DFT results

hexagonal BaBrI in P-62m, no. 189 was studied in r2SCAN meta-GGA, where its elastic constant C33 equals 39.19 GPa, its elastic constant C44 equals 16.65 GPa, its Poisson's ratio (Hill average) equals 0.288, its longitudinal speed of sound in a polycrystal equals 3.027 km/s, its transverse speed of sound in a polycrystal equals 1.653 km/s and its elastic Debye temperature equals 163.7 K.
Within DFT (PBEsol), a Cu_Fe center (site 2 of 4) in monoclinic Hf3Fe8Sn in Cm, no. 8 (1 of 24 replaced) is found to have a substitution energy of 0.72 eV.
MgYPd2 in P4/mmm was studied in r2SCAN+D3(BJ), where its volume equals 18.3 Å³/atom.
Within DFT (PBEsol), a Ge_Ga center in hexagonal Y2IrGa3 in P63/mmc, no. 194 (1 of 18 replaced) is found to have a density of states within about 0.4 eV of the Fermi level of 0.614 states/eV per atom.